Computed values

Task: estimate the DFT-r2SCAN result for NbMoSi4 [C2/m, no. 12] (pressurized to 6 GPa).
Answer: average DOS within approximately ±0.2 eV of the Fermi level 0.259 states/eV per atom

Q: What does sX-LDA give for Mg2ScPd3 [P4/mmm, no. 123] (uniaxial [110] strain of -1.5%)?
A: The average DOS within approximately ±0.2 eV of the Fermi level is 0.356 states/eV per atom.

Task: estimate the r2SCAN+rVV10 result for TiWSSe3 [P3m1, no. 156].
Answer: average DOS within approximately ±0.2 eV of the Fermi level 0.308 states/eV per atom

Task: estimate the DFT-r2SCAN result for Al2Ir [C2/m, no. 12].
Answer: average DOS within approximately ±0.2 eV of the Fermi level 0.345 states/eV per atom, polarization-averaged intraband plasma energy 4.882 eV and direction-averaged resistivity scaling figure of merit (ρ0λ) 13.94 10⁻¹⁶ Ω m²

Task: estimate the mBEEF result for Hf2AlO [P63/mmc] (on the lattice of Ti2AlO).
Answer: average DOS within approximately ±0.2 eV of the Fermi level 0.384 states/eV per atom

Q: What does DFT-PBEsol give for La2Cr2O3Se2 [I4/mmm, no. 139] (remark: not the ground state)?
A: The average DOS within approximately ±0.2 eV of the Fermi level is 0.527 states/eV per atom, the spin polarisation in the vicinity of the Fermi level is 10.21 %, the C11 is -703.6 GPa, the C12 is -790.1 GPa, the C13 is -368.9 GPa and the C33 is -116.2 GPa.

Task: estimate the DFT-r2SCAN result for WNi6Zn [P4/mmm, no. 123] ((001) in-plane biaxial strain of +2%, no out-of-plane cell relaxation).
Answer: average DOS within approximately ±0.2 eV of the Fermi level 0.280 states/eV per atom, energy relative to the unstrained structure 13.45 meV per atom and avg. in-plane stress (+ = tension) 9.074 GPa

Q: What does r2SCAN+SOC give for PtPdIn [C2/m, no. 12]?
A: The average DOS within approximately ±0.2 eV of the Fermi level is 0.324 states/eV per atom.

Q: What does DFT-r2SCAN give for HfNiSi2 [Pmn21]?
A: The average DOS within approximately ±0.2 eV of the Fermi level is 0.254 states/eV per atom.

Task: estimate the vdW-DF3-opt1 result for TiNbCN [I-4m2, no. 119].
Answer: average DOS within approximately ±0.2 eV of the Fermi level 0.369 states/eV per atom

Task: estimate the DFT-r2SCAN result for IrIn6 [P4/mmm, no. 123] (pressurized to 3 GPa) (remark: doubtful).
Answer: average DOS within approximately ±0.2 eV of the Fermi level 0.448 states/eV per atom

Q: What does DFT-PBEsol give for PtPd3 [R-3m, no. 166]?
A: The average DOS within approximately ±0.2 eV of the Fermi level is 2.032 states/eV per atom and the mean Fermi velocity ⟨vF⟩ is 3.048 10⁵ m/s.